First-principles data

Crystal & Symmetry & Case & Functional & Result \\
\hline
monoclinic W$_2$MoS$_6$ & Cm & - & PBE+D3(BJ) & average layer spacing d$_{avg}$ 6.016 angstrom \\
antifluorite Rb2S & Fm-3m & (111) surface, 9.0 Å film & r2SCAN meta-GGA & surface formation energy 0.18 J m⁻² \\